First-principles data

LDA run on vacancy-compensated Be-doped Pca2₁ ZrO2, Be on 9.38% of cation sites and vacancies on 4.69% of O sites, fully relaxed, one Zr29Be3O61 special quasirandom structure (SQS), single-domain, x_1 along the long axis and x_3 along P, with P referenced to fluorite (remark: not checked against measurements; the polar phase is strongly distorted; a more distorted form of the stress-free polar phase is lower) finished: piezoelectric charge constant d33 = -0.3 pm/V, piezoelectric charge constant d31 = 2.6 pm/V, piezoelectric charge constant d32 = -1.6 pm/V, piezoelectric charge constant d15 = 3.8 pm/V, piezoelectric charge constant d24 = 10.1 pm/V, clamped-film piezoelectric coefficient d33,f along c = 0.02 pm/V
r2SCAN+rVV10 run on wurtzite GaN with Mg on 25% of the cation sites and Hf on 25% of the cation sites, stress-free, one quasi-random Ga24Mg12Hf12N48 cell, single domain (remark: this method missed its lab check) finished: piezoelectric charge constant d33 = 26.6 pm/V, piezoelectric charge constant d31 = -9.2 pm/V, piezoelectric charge constant d15 = -3.3 pm/V, clamped-film piezoelectric coefficient d33,f along c = 14.38 pm/V
HSE06 run on polar orthorhombic (Pca21) Hf0.5Zr0.5O2 with Lu on 18.8% of the cation sites and compensating vacancies on 4.69% of the O sites, stress-free, one quasi-random Hf13Zr13Lu6O61 cell, single domain, axis 1 the long one and 3 along the polarization as counted from fluorite (remark: not checked against measurements; the polar phase is strongly distorted) finished: piezoelectric charge constant d33 = -0.3 pm/V, piezoelectric charge constant d31 = 0.3 pm/V, piezoelectric charge constant d32 = -1.4 pm/V, piezoelectric charge constant d15 = 2.7 pm/V, piezoelectric charge constant d24 = 9.6 pm/V, clamped-film piezoelectric coefficient d33,f along c = -0.68 pm/V
HSE06 run on polar Pca2₁ phase of HfO2 with 12.5 cat.% Al and F on 6.25% of anion sites, fully relaxed, one Hf28Al4O60F4 special quasirandom structure (SQS), single-domain, x_1 along the long axis and x_3 along P, with P referenced to fluorite (remark: not checked against measurements; a more distorted form of the stress-free polar phase is lower; uncertain, as one strain is very soft) finished: piezoelectric charge constant d33 = -5.5 pm/V, piezoelectric charge constant d31 = -20.8 pm/V, piezoelectric charge constant d32 = 0.8 pm/V, piezoelectric charge constant d15 = -24.7 pm/V, piezoelectric charge constant d24 = 1.9 pm/V
PBEsol run on vacancy-compensated Y-doped Pca2₁ HfO2, Y on 18.8% of cation sites and vacancies on 4.69% of O sites, fully relaxed, one Hf26Y6O61 special quasirandom structure (SQS), single-domain, x_1 along the long axis and x_3 along P, with P referenced to fluorite (remark: not checked against measurements; the polar phase is strongly distorted) finished: piezoelectric charge constant d33 = -0.9 pm/V, piezoelectric charge constant d31 = 4.1 pm/V, piezoelectric charge constant d32 = -0.1 pm/V, piezoelectric charge constant d15 = 5.9 pm/V, piezoelectric charge constant d24 = 10.3 pm/V, clamped-film piezoelectric coefficient d33,f along c = 0.27 pm/V
HSE06 run on Zn and W co-doped wurtzite GaN (25% and 8.33% of cation sites, respectively), σ = 0, monodomain, single SQS configuration, Ga32Zn12W4N48 (remark: the same calculation in r2SCAN+rVV10 missed its lab check) finished: piezoelectric charge constant d33 = 2.7 pm/V, piezoelectric charge constant d31 = -1.2 pm/V, piezoelectric charge constant d15 = -2.3 pm/V, clamped-film piezoelectric coefficient d33,f along c = 2.00 pm/V
LDA run on Al-doped polar orthorhombic (Pca2_1) HfO2 with Al on 6.25% of cation sites, compensating vacancies on 1.56% and uncompensated vacancies on 3.12% of the O sites, fully relaxed, one Hf30Al2O61 special quasirandom structure (SQS), single-domain, x_1 along the long axis and x_3 along P, with P referenced to fluorite (remark: not checked against measurements) finished: piezoelectric charge constant d33 = -2.4 pm/V, piezoelectric charge constant d31 = -0.6 pm/V, piezoelectric charge constant d32 = -1.7 pm/V, piezoelectric charge constant d15 = -1.0 pm/V, piezoelectric charge constant d24 = 10.8 pm/V, clamped-film piezoelectric coefficient d33,f along c = -3.21 pm/V
HSE06 run on Sr-doped wurtzite ZnO with Sr on 25% of cation sites, σ = 0, monodomain, single SQS configuration, Zn36Sr12O48 (remark: the same calculation in r2SCAN+rVV10 missed its lab check; uncertain, as one strain is very soft) finished: piezoelectric charge constant d33 = 20.6 pm/V, piezoelectric charge constant d31 = -10.0 pm/V, piezoelectric charge constant d15 = -15.1 pm/V
r2SCAN run on wurtzite Al0.67Sc0.33N with Be on 12.5% of the cation sites and compensating vacancies on 4.17% of the N sites, stress-free, one quasi-random Al26Sc16Be6N46 cell, single domain (remark: the same calculation in r2SCAN+rVV10 missed its lab check) finished: piezoelectric charge constant d33 = 27.8 pm/V, piezoelectric charge constant d31 = -9.3 pm/V, piezoelectric charge constant d15 = -1.5 pm/V, clamped-film piezoelectric coefficient d33,f along c = 15.43 pm/V
r2SCAN+rVV10 run on Hf0.5Zr0.5O2 (polar orthorhombic, Pca2_1) co-doped with Al on 12.5% and Ti on 6.25% of cation sites, with charge-compensating vacancies on 3.12% of the O sublattice, fully relaxed, one Hf13Zr13Al4Ti2O62 special quasirandom structure (SQS), single-domain, x_1 along the long axis and x_3 along P, with P referenced to fluorite (remark: not checked against measurements; a more distorted form of the stress-free polar phase is lower; uncertain, as one strain is very soft) finished: piezoelectric charge constant d33 = -5.6 pm/V, piezoelectric charge constant d31 = -6.8 pm/V, piezoelectric charge constant d32 = 0.0 pm/V, piezoelectric charge constant d15 = -10.6 pm/V, piezoelectric charge constant d24 = 4.0 pm/V
r2SCAN run on Si-doped polar orthorhombic ZrO2 (Pca2₁) with Si on 3.12% of cation sites, fully relaxed, one Zr31SiO64 special quasirandom structure (SQS), single-domain, x_1 along the long axis and x_3 along P, with P referenced to fluorite (remark: not checked against measurements) finished: piezoelectric charge constant d33 = -2.3 pm/V, piezoelectric charge constant d31 = -5.5 pm/V, piezoelectric charge constant d32 = -2.8 pm/V, piezoelectric charge constant d15 = -7.1 pm/V, piezoelectric charge constant d24 = 11.0 pm/V, clamped-film piezoelectric coefficient d33,f along c = -4.51 pm/V
PBEsol run on wurtzite Zn0.67Mg0.33O with Hf on 2.08% of the cation sites and compensating vacancies on 2.08% of the cation sites, stress-free, one quasi-random Zn30Mg16HfO48 cell, single domain (remark: the same calculation in r2SCAN+rVV10 missed its lab check) finished: piezoelectric charge constant d33 = 27.5 pm/V, piezoelectric charge constant d31 = -10.9 pm/V, piezoelectric charge constant d15 = -9.9 pm/V, clamped-film piezoelectric coefficient d33,f along c = 12.35 pm/V
LDA run on Er-doped wurtzite GaN with Er on 50% of cation sites, σ = 0, monodomain, single SQS configuration, Ga24Er24N48 (remark: the same calculation in r2SCAN+rVV10 missed its lab check; uncertain, as one strain is very soft) finished: piezoelectric charge constant d33 = 42.1 pm/V, piezoelectric charge constant d31 = -18.3 pm/V, piezoelectric charge constant d15 = -2.3 pm/V
PBEsol run on Li and Si co-doped wurtzite GaN (12.5% and 25% of cation sites, respectively), σ = 0, monodomain, single SQS configuration, Ga30Si12Li6N48 (remark: the same calculation in r2SCAN+rVV10 missed its lab check) finished: piezoelectric charge constant d33 = 3.0 pm/V, piezoelectric charge constant d31 = -1.5 pm/V, piezoelectric charge constant d15 = -2.9 pm/V, clamped-film piezoelectric coefficient d33,f along c = 2.26 pm/V
PBEsol run on vacancy-compensated Mg-doped Pca2₁ Hf0.5Zr0.5O2, Mg on 9.38% of cation sites and vacancies on 4.69% of O sites, fully relaxed, one Zr15Hf14Mg3O61 special quasirandom structure (SQS), single-domain, x_1 along the long axis and x_3 along P, with P referenced to fluorite (remark: not checked against measurements) finished: piezoelectric charge constant d33 = -2.1 pm/V, piezoelectric charge constant d31 = 4.6 pm/V, piezoelectric charge constant d32 = -3.5 pm/V, piezoelectric charge constant d15 = 6.4 pm/V, piezoelectric charge constant d24 = 18.7 pm/V, clamped-film piezoelectric coefficient d33,f along c = -2.04 pm/V
HSE06 run on Li and Ta co-doped wurtzite AlN (16.7% and 16.7% of cation sites, respectively), σ = 0, monodomain, single SQS configuration, Al32Li8Ta8N48 (remark: the same calculation in r2SCAN+rVV10 missed its lab check; uncertain, as one strain is very soft; functionals disagree widely) finished: piezoelectric charge constant d33 = 36.7 pm/V
r2SCAN run on Li and Ti co-doped wurtzite GaN (12.5% and 25% of cation sites, respectively), σ = 0, monodomain, single SQS configuration, Ga30Ti12Li6N48 (remark: the same calculation in r2SCAN+rVV10 missed its lab check; functionals disagree widely) finished: piezoelectric charge constant d33 = 7.3 pm/V, clamped-film piezoelectric coefficient d33,f along c = 4.92 pm/V
PBEsol run on vacancy-compensated Cd-doped Pca2₁ ZrO2, Cd on 6.25% of cation sites and vacancies on 3.12% of O sites, fully relaxed, one Zr30Cd2O62 special quasirandom structure (SQS), single-domain, x_1 along the long axis and x_3 along P, with P referenced to fluorite (remark: not checked against measurements) finished: piezoelectric charge constant d33 = -1.7 pm/V, piezoelectric charge constant d31 = -1.0 pm/V, piezoelectric charge constant d32 = -3.7 pm/V, piezoelectric charge constant d15 = -1.8 pm/V, piezoelectric charge constant d24 = 9.0 pm/V, clamped-film piezoelectric coefficient d33,f along c = -3.37 pm/V
HSE06 run on In-doped wurtzite Al0.67Sc0.33N with In on 16.7% of cation sites, σ = 0, monodomain, single SQS configuration, Al24Sc16In8N48 (remark: the same calculation in r2SCAN+rVV10 missed its lab check) finished: piezoelectric charge constant d33 = 19.3 pm/V, piezoelectric charge constant d31 = -7.2 pm/V, piezoelectric charge constant d15 = -2.9 pm/V, clamped-film piezoelectric coefficient d33,f along c = 10.59 pm/V
r2SCAN+rVV10 run on vacancy-compensated Pb-doped Pca2₁ ZrO2, Pb on 9.38% of cation sites and vacancies on 4.69% of O sites, fully relaxed, one Zr29Pb3O61 special quasirandom structure (SQS), single-domain, x_1 along the long axis and x_3 along P, with P referenced to fluorite (remark: not checked against measurements) finished: piezoelectric charge constant d33 = -2.4 pm/V, piezoelectric charge constant d31 = -2.7 pm/V, piezoelectric charge constant d32 = -7.4 pm/V, piezoelectric charge constant d15 = -4.4 pm/V, piezoelectric charge constant d24 = 8.6 pm/V, clamped-film piezoelectric coefficient d33,f along c = -5.35 pm/V
LDA run on wurtzite Al0.67Sc0.33N with Y on 2.08% of the cation sites, stress-free, one quasi-random Al31Sc16YN48 cell, single domain (remark: the same calculation in r2SCAN+rVV10 missed its lab check) finished: piezoelectric charge constant d33 = 35.5 pm/V, piezoelectric charge constant d31 = -12.6 pm/V, piezoelectric charge constant d15 = -2.7 pm/V, clamped-film piezoelectric coefficient d33,f along c = 15.85 pm/V
LDA run on vacancy-compensated Bi-doped Pca2₁ Hf0.5Zr0.5O2, Bi on 18.8% of cation sites and vacancies on 4.69% of O sites, fully relaxed, one Hf13Zr13Bi6O61 special quasirandom structure (SQS), single-domain, x_1 along the long axis and x_3 along P, with P referenced to fluorite (remark: not checked against measurements; the polar phase is strongly distorted; uncertain, as one strain is very soft) finished: piezoelectric charge constant d33 = 0.5 pm/V, piezoelectric charge constant d31 = 0.4 pm/V, piezoelectric charge constant d32 = -4.5 pm/V, piezoelectric charge constant d15 = -0.9 pm/V, piezoelectric charge constant d24 = 9.8 pm/V
LDA run on Sc-doped wurtzite GaN with Sc on 33.3% of cation sites, confined to alternate (0001) planes, Ga32Sc16N48 supercell, cell relaxed to zero stress, no domain walls (remark: the same calculation in r2SCAN+rVV10 missed its lab check) finished: piezoelectric charge constant d33 = 8.6 pm/V, piezoelectric charge constant d31 = -3.6 pm/V, piezoelectric charge constant d15 = -5.0 pm/V, clamped-film piezoelectric coefficient d33,f along c = 5.16 pm/V
LDA run on vacancy-compensated Ga-doped Pca2₁ Hf0.5Zr0.5O2, Ga on 12.5% of cation sites and vacancies on 3.12% of O sites, fully relaxed, one Hf14Zr14Ga4O62 special quasirandom structure (SQS), single-domain, x_1 along the long axis and x_3 along P, with P referenced to fluorite (remark: not checked against measurements) finished: piezoelectric charge constant d33 = -2.7 pm/V, piezoelectric charge constant d31 = -0.5 pm/V, piezoelectric charge constant d32 = -3.9 pm/V, piezoelectric charge constant d15 = -1.0 pm/V, piezoelectric charge constant d24 = 11.6 pm/V, clamped-film piezoelectric coefficient d33,f along c = -4.24 pm/V
r2SCAN run on HfO2 (polar orthorhombic, Pca2_1) co-doped with Y on 6.25% and Sc on 6.25% of cation sites, with charge-compensating vacancies on 3.12% of the O sublattice, fully relaxed, one Hf28Y2Sc2O62 special quasirandom structure (SQS), single-domain, x_1 along the long axis and x_3 along P, with P referenced to fluorite (remark: not checked against measurements) finished: piezoelectric charge constant d33 = -1.2 pm/V, piezoelectric charge constant d31 = -2.0 pm/V, piezoelectric charge constant d32 = -2.0 pm/V, piezoelectric charge constant d15 = -1.4 pm/V, piezoelectric charge constant d24 = 7.0 pm/V, clamped-film piezoelectric coefficient d33,f along c = -2.43 pm/V
HSE06 run on Sn-doped, O-deficient polar orthorhombic Pca2_1 ZrO2 with Sn on 6.25% of cation sites and uncompensated vacancies on 1.56% of O sites, fully relaxed, one Zr30Sn2O63 special quasirandom structure (SQS), single-domain, x_1 along the long axis and x_3 along P, with P referenced to fluorite (remark: not checked against measurements) finished: piezoelectric charge constant d33 = -1.4 pm/V, piezoelectric charge constant d31 = -6.4 pm/V, piezoelectric charge constant d32 = -2.9 pm/V, piezoelectric charge constant d15 = -6.1 pm/V, piezoelectric charge constant d24 = 7.1 pm/V, clamped-film piezoelectric coefficient d33,f along c = -3.70 pm/V
r2SCAN+rVV10 run on polar Pca2₁ phase of ZrO2 with 3.12 cat.% La and F on 1.56% of anion sites, fully relaxed, one Zr31LaO63F special quasirandom structure (SQS), single-domain, x_1 along the long axis and x_3 along P, with P referenced to fluorite (remark: not checked against measurements) finished: piezoelectric charge constant d33 = -3.0 pm/V, piezoelectric charge constant d31 = -2.8 pm/V, piezoelectric charge constant d32 = -2.9 pm/V, piezoelectric charge constant d15 = -3.2 pm/V, piezoelectric charge constant d24 = 8.7 pm/V, clamped-film piezoelectric coefficient d33,f along c = -4.81 pm/V
r2SCAN+rVV10 run on ZrO2 (polar orthorhombic, Pca2_1) co-doped with Y on 6.25% and Ga on 6.25% of cation sites, with charge-compensating vacancies on 3.12% of the O sublattice, fully relaxed, one Zr28Y2Ga2O62 special quasirandom structure (SQS), single-domain, x_1 along the long axis and x_3 along P, with P referenced to fluorite (remark: not checked against measurements; functionals disagree widely) finished: piezoelectric charge constant d33 = -7.3 pm/V, clamped-film piezoelectric coefficient d33,f along c = -6.34 pm/V
r2SCAN+rVV10 run on Mg and V co-doped wurtzite AlN (16.7% and 8.33% of cation sites, respectively), σ = 0, monodomain, single SQS configuration, Al36Mg8V4N48 (remark: this method missed its lab check) finished: piezoelectric charge constant d33 = 7.6 pm/V, piezoelectric charge constant d31 = -2.9 pm/V, piezoelectric charge constant d15 = -2.4 pm/V, clamped-film piezoelectric coefficient d33,f along c = 5.41 pm/V
r2SCAN+rVV10 run on Li and Nb co-doped wurtzite GaN (12.5% and 12.5% of cation sites, respectively), σ = 0, monodomain, single SQS configuration, Ga36Li6Nb6N48 (remark: this method missed its lab check; the gap is narrow, which makes responses unsure; functionals disagree widely) finished: piezoelectric charge constant d33 = 0.8 pm/V, clamped-film piezoelectric coefficient d33,f along c = -0.44 pm/V
r2SCAN+rVV10 run on Ga-doped wurtzite Al0.67Sc0.33N with Ga on 25% of cation sites, σ = 0, monodomain, single SQS configuration, Al20Sc16Ga12N48 (remark: this method missed its lab check) finished: piezoelectric charge constant d33 = 18.0 pm/V, piezoelectric charge constant d31 = -6.7 pm/V, piezoelectric charge constant d15 = -2.8 pm/V, clamped-film piezoelectric coefficient d33,f along c = 10.03 pm/V
LDA run on wurtzite Al0.75Sc0.25N with Gd on 2.08% of the cation sites, stress-free, one quasi-random Al35Sc12GdN48 cell, single domain (remark: the same calculation in r2SCAN+rVV10 missed its lab check) finished: piezoelectric charge constant d33 = 19.1 pm/V, piezoelectric charge constant d31 = -7.1 pm/V, piezoelectric charge constant d15 = -3.3 pm/V, clamped-film piezoelectric coefficient d33,f along c = 10.67 pm/V